Simulation summary

When Nb₈Ba₈K₈TeS₃₁ (space group Pm, monoclinic) is calculated with HSEsol, the theoretical energy gap including spin-orbit interaction is 2.71 eV, the calculated density is 3.40 g cm⁻³ and the ΔE vs. competing phases is 15 meV atom⁻¹.

When strontium tellurite (space group P2₁/c, monoclinic) is calculated with r2SCAN meta-GGA, the calculated density is 5.09 g cm⁻³, the ΔE vs. competing phases is -11 meV atom⁻¹ and the cohesion energy is 4.62 eV atom⁻¹. Experiment gives SrTeO3 (phase not stated) a density of 4.82 g/cm³.

When PaB2C (space group I41/amd) is calculated with r2SCAN meta-GGA, the bulk elastic modulus is 217 GPa.

We ran HSE06 hybrid DFT on RbGaSe2 (space group C2/c) and found that its theoretical lowest direct bandgap is 2.84 eV.

When the Sc₂Lu₂C₃(100) surface (space group I2₁3, cubic) (atoms: as cut) is calculated with r2SCAN+rVV10, the ionisation energy I at the semilocal level is 3.84 eV and the semilocal electron affinity χ = E_vac − EC is 3.19 eV.

We ran r2SCAN+rVV10 on TiPdSrBaO₆ (space group F-43m, cubic) and found that its net spin moment is 0.00 μB per atom.

We ran HSE06 hybrid DFT on Be₃SiPS₂Br₃ (space group I2₁2₁2₁, orthorhombic) and found that its theoretical Eg is 3.93 eV.

When Hf4Sn2N3 (space group Cmcm) is calculated with r2SCAN meta-GGA, the calculated density is 11.72 g cm⁻³, the ΔE vs. competing phases is 140 meV atom⁻¹, the cohesion energy is 6.37 eV atom⁻¹ and the N(EF) is 0.26 per eV per atom.

We ran HSE06, as a correction to r2SCAN on the lanthanum oxyorthosilicate(10-1) surface (space group P2₁/c, monoclinic) and found that its HSE06 ionisation potential (IP) is 6.92 eV and its electron affinity (EA) from the HSE06 hybrid functional is 0.68 eV.

We ran rev-vdW-DF2 on PdGaGeIr₂SiTe₃ (space group P2₁/c, monoclinic) and found that its net spin moment is 0.00 μB per atom.

We ran r2SCAN+rVV10 on the hydrogen interstitial in Bi₆SrBa (space group Cm, monoclinic) and found that its total magnetic moment of the cell with one extra H atom relative to the pristine cell is 0.00 μB.

We ran r2SCAN meta-GGA on lithium disilicate (space group P2/c, monoclinic) and found that its net spin moment is 0.00 μB per atom.

We ran r2SCAN meta-GGA on W3TeO12 (space group P1) and found that its hole polaron level above the VBM is 1.51 eV and its EST (hole) is 0.47 eV.

When CoV₆Si (space group Pm-3, cubic) is calculated with r2SCAN meta-GGA, the net spin moment is 0.00 μB per atom.

When Ga₃CuAs₂Se₂ (space group P-4m2, tetragonal) is calculated with r2SCAN meta-GGA, the formation energy is -0.51 eV atom⁻¹.

When CaIrSn2 (space group Immm) is calculated with rev-vdW-DF2, the volume per atom is 23.7 Å3/atom.

We ran r2SCAN meta-GGA on the Fe₂Co₂O₃N(201) surface (space group Cmm2, orthorhombic) (remark: perhaps lowered by a distortion) and found that its γ_surf is 0.94 J/m2.

When Ac₂SiCl₂ (space group P-3m1, trigonal) is calculated with HSE06 hybrid DFT, the theoretical lowest direct bandgap is 1.08 eV and the theoretical energy gap including spin-orbit interaction is 0.98 eV.

When MoTiN₂ (space group Imm2, orthorhombic) is calculated with r2SCAN meta-GGA, the formation energy is -1.25 eV atom⁻¹.

We ran r2SCAN meta-GGA on TiAg₂TeO₆ (space group R3, rhombohedral) and found that its volume per atom is 13.2 Å3/atom.

When Mo₆TiS₈ (space group P1, triclinic) is calculated with r2SCAN meta-GGA, the bulk elastic modulus is 97 GPa.

We ran r2SCAN meta-GGA on the Co₃Ta₂Si(11-22) surface (space group P6₃/mmc, hexagonal) and found that its γ_surf is 2.77 J/m2.

We ran r2SCAN meta-GGA on the potassium heptafluoroniobate(001) surface (space group P2₁/c, monoclinic) and found that its ionisation energy is 8.14 eV.

When CrIr2 (space group Immm) is calculated with r2SCAN meta-GGA, the formation energy is -0.15 eV atom⁻¹.